Computed values

Compound & System & Functional & Remark & Direct non-radiative multiphonon capture cross-section for holes at 300 K, defect initially in charge state +1 [cm²] \\
\hline
monoclinic HfO2 & substitutional Co on the Hf site (Co_Hf), M_tot = 3 μ_B at q = +2, M_tot = 2 μ_B at q = +1, metastable state at q = +2 & r2SCAN + one-dimensional multiphonon theory with HSE06 coupling & the same atoms are lower as another defect; the spin is unsure; one charge would lose its carrier to a band; the host also self-traps holes; from an extrapolated curve; such values missed their lab check badly, and real capture can be far faster & 3.4e-21 \\